crystal, system, theory, distance from Pt to O (the 6 nearest O) [Å], stretching force constant between Pt and O (the 6 nearest O) [eV/Å²]
rock salt magnesium oxide, "Pt on the Mg site (PtMg), charge q = 0, 2S = 2", DFT-PBEsol, 2.22, 5.9